Computed values

Calculations on a neutral Ca-on-Sr antisite in SrCaIr2Si2 [P4mm] (24-atom cell) with r2SCAN meta-GGA yield a DOS within ~0.4 eV of EF of 0.441 states/eV per atom.
With r2SCAN-L, we obtain for Pd3As [P1, triclinic] a DOS within ~0.4 eV of EF of 0.439 states/eV per atom.
Calculations on Cr-site W (W_Cr) in V4CrMn3 [P4/mmm, tetragonal] (1 in every 4 substituted) with DFT (PBEsol) (remark: doubtful: the average over energy may be far from the value at the Fermi level itself, and can even change the other way) yield a DOS within ~0.4 eV of EF of 0.586 states/eV per atom.
Calculations on the neutral C interstitial (C_i) in RhPdIn2 [P4/mmm, tetragonal] (periodic cell with 32 atoms) with DFT (PBEsol) yield a DOS within ~0.4 eV of EF of 0.405 states/eV per atom.
With DFT (PBEsol), we obtain for a neutral vacant Ag site (VAg) (next to 2 Ag, 3 Al and 7 Zn) in Ag3Zn4Al2 [C2/m, monoclinic] (periodic cell with 36 atoms) a DOS within ~0.4 eV of EF of 0.317 states/eV per atom.
With TASK, we obtain for Ni-site Li (LiNi) in RhNi2Al3 [P4/mmm, tetragonal] (1 in every 8 substituted) a DOS within ~0.4 eV of EF of 0.333 states/eV per atom.
Calculations on a neutral Rh vacancy in CaRhCu4 [F-43m] (24-atom cell) with DFT (PBEsol) yield a DOS within ~0.4 eV of EF of 0.409 states/eV per atom.
Calculations on a neutral Ba interstitial (Ba_i) in Ba5Ge2Bi [I4/mcm, tetragonal] (periodic cell with 32 atoms) with HSE06 hybrid DFT yield a DOS within ~0.4 eV of EF of 0.536 states/eV per atom.
With HSE06 hybrid DFT, we obtain for PtNi3Si2 [P4mm] a DOS within ~0.4 eV of EF of 0.143 states/eV per atom.
Calculations on a neutral vacant Hf site (VHf) (site 1 of 4) in Hf4ZrS9Te [P3m1, trigonal] (periodic cell with 45 atoms) with rMS-RPBEl yield a DOS within ~0.4 eV of EF of 0.059 states/eV per atom.
With HSE06 hybrid DFT, we obtain for the neutral O interstitial (O_i) in Sc2HfIr9 [P4/mmm, tetragonal] (periodic cell with 24 atoms) a DOS within ~0.4 eV of EF of 0.542 states/eV per atom.
With r2SCAN-L, we obtain for Zr8In4AlGa3 [I4/mmm, tetragonal] a DOS within ~0.4 eV of EF of 0.597 states/eV per atom.
Calculations on Nb2Fe3Co [R-3m, rhombohedral] with HSE06 hybrid DFT yield a DOS within ~0.4 eV of EF of 0.590 states/eV per atom, an electron spin polarization in an energy window around EF of 58.16 % and a maximum local spin moment of 3.111 μB.
Calculations on Nb-site Pt (PtNb) in Cr3Si-type Nb3Si (1 in every 24 substituted) with r2SCAN meta-GGA yield a DOS within ~0.4 eV of EF of 0.828 states/eV per atom.
Calculations on ScCoAl5 [P4/mmm, tetragonal] with TM yield a DOS within ~0.4 eV of EF of 0.333 states/eV per atom.
With HSE06 hybrid DFT, we obtain for a neutral Ce vacancy (17-fold site) in Ce5Fe2B6 [R-3m] (52-atom cell) (remark: doubtful: this method may have relaxed the cell to another structure than the given one) a DOS within ~0.4 eV of EF of 0.539 states/eV per atom.
Calculations on a neutral Sb vacancy (5-fold site) in La2PdNi4Sb3 [P-4m2] (30-atom cell) with r2SCAN meta-GGA yield a DOS within ~0.4 eV of EF of 0.701 states/eV per atom.
With HSE06 hybrid DFT, we obtain for Hf substituting for Zr (14-fold site) in Zr6TiBi2 [P-62m] (16.7% Hf) a DOS within ~0.4 eV of EF of 0.519 states/eV per atom.
With TM, we obtain for a neutral Co-on-Mg antisite (CoMg) in MgTaRuCo [F-43m, cubic] (periodic cell with 32 atoms) a DOS within ~0.4 eV of EF of 0.313 states/eV per atom, an electron spin polarization in an energy window around EF of 9.73 %, a net spin magnetisation per cell of 3.241 μB and a maximum local spin moment of 1.923 μB.
Calculations on CsCl-type VRu with optB86b-vdW yield a DOS within ~0.4 eV of EF of 1.662 states/eV per atom.
Calculations on Ti5Si3N [P63/mcm] with DFT-LDA yield a DOS within ~0.4 eV of EF of 0.555 states/eV per atom.
With r2SCAN meta-GGA, we obtain for a neutral Zr-on-In antisite (ZrIn) in Zr2InC [R-3m, rhombohedral] (periodic cell with 52 atoms) a DOS within ~0.4 eV of EF of 0.406 states/eV per atom.
Calculations on SiGe17C2 [Pm, monoclinic] (dopants far apart) with DFT (PBEsol) yield a DOS within ~0.4 eV of EF of 0.098 states/eV per atom and a defect pairing energy (negative when pairing is favourable) of 0.003 eV.
With HSE12, we obtain for a neutral Si-on-Mg antisite (SiMg) (8-fold site) in Sr2Mg5Si3 [P4mm, tetragonal] (periodic cell with 30 atoms) a DOS within ~0.4 eV of EF of 0.162 states/eV per atom.